DFT results

[HSE06] LaZrNbO6 (space group P-31c), at the lattice parameters of LaTiNbO6: mean nearest-neighbour (NN) spacing = 2.014 Å, mean Zr-site bond distance (CN = 6) = 2.046 Å
[GW (G0W0@PBEsol)] Al4CO4 (space group Cmc2_1), under biaxial strain of +2% in the (001) plane: theoretical minimum direct energy gap = 5.656 eV
[HSE06] Mg2Hg4SSe5 (space group P3m1), -3% biaxial strain in (0001), no Poisson relaxation: theoretical minimum direct energy gap = 0.513 eV
[MS2] SrRhO6Br (space group P312): average volume per atom = 13 A^3/atom
[r2SCAN+rVV10] Pb4MgS3Se2 (space group I4mm): direction-averaged hole mass m_h (harmonic mean) = 0.278 m0
[PET-OMAD-S (machine-learned potential)] AuZn3 (space group Pmm2): lowest optical phonon frequency at Γ (imaginary shown as negative) = 42.47 1/cm
[PBEsol] Ba2SrFe3O9 (space group P-3m1), +1.5% shear strain between [11-20] and [1-100]: total magnetic moment per atom = 0.7 μ_B/atom
[r2SCAN+D3(BJ)] Ti2I5Br (space group Amm2), under biaxial strain of +1% in the (001) plane: strain energy = 0.765 meV atom⁻¹, average of the two in-plane principal stresses (tension taken as positive) = 0.421 GPa
[r2SCAN] Mn3In2Si (space group Cmmm) (remark: doubtful: the cells may differ in a second way, such as a distortion that only some of them made, so their differences needn't come from the stated change): polycrystalline shear modulus in the Voigt-Reuss-Hill approximation = 39.29 GPa, Young's modulus (Voigt–Reuss–Hill average) = 101.5 GPa, maximum spin magnetic moment on a single atom = 3.269 Bohr magnetons
[vdW-DF-cx] CsNaPo (space group P4/nmm): average volume per atom = 42 A^3/atom
[PBEsol] Pt4Mg3Al (space group I4/mmm): mean density of states in a window of roughly ±0.2 eV centred on E_F = 0.209 states/eV per atom, polycrystalline shear modulus in the Voigt-Reuss-Hill approximation = 78.23 GPa, Young's modulus (Voigt–Reuss–Hill average) = 200.3 GPa, second-order elastic constant C11 = 242.2 GPa, second-order elastic constant C12 = 114.6 GPa, second-order elastic constant C13 = 112.9 GPa
[PBEsol+U] LuV2 (space group P6/mmm): mean density of states in a window of roughly ±0.2 eV centred on E_F = 1.224 states/eV per atom, average Fermi velocity = 2.470 10⁵ m/s